Computed values

α-cristobalite SiO2(101) with 4.9 single silanols per nm², reaction O-SiHMe2* + O3 → O-SiHMe(OOOMe)* (oxidant's insertion; following O-H* + SiH2Me2 → O-SiHMe2* + H2; the grafted Si is bonded to one O of the surface), 1.63 nm² cell / ωB97M-V//r²SCAN+rVV10 (remark: not checked against measurements) / adsorption energy before reaction (negative if bound): -0.33 eV / E(product, best site found) − E(separated reactants): -3.39 eV
surface-fluorinated α-Al2O3(0001), 15.3 F nm⁻², ligand transfer F* + TiCl4 → Cl* + TiFCl3, which hands Cl to a top Al atom (originally bonded to 3 O and 3 F; already with 1 Cl in place of as many F), 1.37 nm² surface cell / HSE06-D3(BJ)//r²SCAN+rVV10 (remark: not checked against measurements) / adsorption energy before reaction (negative if bound): -0.53 eV / energy of reaction from isolated reactants to desorbed products, with the surface in its most stable structure found: 0.98 eV
otherwise H-passivated Ge(001)-2×1 surface, reaction AsH3(g) → AsH2* + H* (dissociative adsorption; AsH2 goes to the Ge atom and H to the Sn atom) at the two atoms of one dimer (bare Ge and bare Sn), 2.56 nm² surface cell / rev-vdW-DF2//r²SCAN+rVV10 (remark: not checked against measurements) / adsorption energy before reaction (negative if bound): -0.63 eV / energy of reaction, from isolated reactants to product: -1.16 eV
adsorbate-free GaN(10-10), etch step NF3(g) → 3 F (each on 1 Ga) + N (on 1 N), which frees N2, with the surface's Ga-N formed, and Ga-N and Ga-N parted (NF3 breaking its N-F bond), 0.99 nm² surface cell / RPBE//r²SCAN+rVV10 (remark: not checked against measurements) / reactant adsorption energy (negative if bound): 0.17 eV / ΔE_rxn from isolated reactants to product: -7.38 eV
hydroxylated monoclinic HfO2(-111), with 2.3 terminal OH and 2.3 bridging OH per nm², reaction O-W(NtBu)2(NMe2)* + H2O → O-W(NtBu)2(OH)* + HNMe2 (co-reactant's ligand exchange; following O-H* + W(NtBu)2(NMe2)2 → O-W(NtBu)2(NMe2)* + HNMe2; the grafted W is bonded to two O of the surface), 1.31 nm² cell / RPBE//r²SCAN+rVV10 (remark: not checked against measurements) / adsorption energy before reaction (negative if bound): -0.55 eV / reaction energy from separated reactants to separated products: -1.17 eV / energy change from the separated reactants to the separated products, at the energetically preferred site found: -1.29 eV / energy change from separated reactants to products still adsorbed on the surface: -0.46 eV / ΔE_des of the gaseous product: -0.71 eV
Ge(100)-(2×1), with one F on each dimer atom, etch step (*Ge)2(*GeF)GeF + Br2(g) → (*Ge)2GeBrF + *GeBrF (Br2 breaking the Ge-Ge dimer bond), 1.28 nm² cell / HSE06-D3(BJ)//r²SCAN+rVV10 (remark: not checked against measurements) / reactant adsorption energy (negative if bound): -0.29 eV / ΔE_rxn from isolated reactants to product: -2.79 eV
pristine Re(0001) surface, reaction H2 → H* + H* (dissociative adsorption), 1.05 nm² surface cell / RPBE//r²SCAN+rVV10 (remark: not checked against measurements) / adsorption energy before reaction (negative if bound): -0.20 eV / energy of reaction, from isolated reactants to product: -1.18 eV
hydroxylated (0001) surface of hexagonal La2O3 with 10.0 OH groups per nm², reaction O-H* + La(iPrCp)3 → O-La(iPrCp)2* + iPrCpH (first ligand exchange), 1.20 nm² surface cell / r²SCAN+rVV10 (remark: not checked against measurements) / adsorption energy before reaction (negative if bound): -2.22 eV / reaction energy from separated reactants to separated products: -0.98 eV / energy change from the separated reactants to the separated products, at the energetically preferred site found: -1.30 eV / energy change from separated reactants to products still adsorbed on the surface: -1.71 eV / ΔE_des of the gaseous product: 0.73 eV